Calculated properties

crystal  symmetry  functional  result
Hf2TiOs2Pt2  I4/mmm  DFT (r2SCAN)  ρ_calc 16.90 g/cc; cohesive energy of the solid 7.28 eV atom⁻¹; density of states at the Fermi energy 0.256 per eV per atom
LaCoGe3  I4mm  DFT (r2SCAN)  shear modulus 60 GPa; elastic modulus (E) 150 GPa